Compound  Symmetry  Case  Functional  ρ<sub>0</sub> [uOhm cm]  Concentration-normalised residual resistivity of the defects [μΩ cm per % of sites]
cubic ruthenium aluminide  #221  randomly distributed substitutional W on Al sites, 6.1 per 100 lattice sites, or 12% of the Al sites, atoms at rest, averaged over directions  LDA + Kubo-Greenwood on PBEsol geometries  32.9  5.4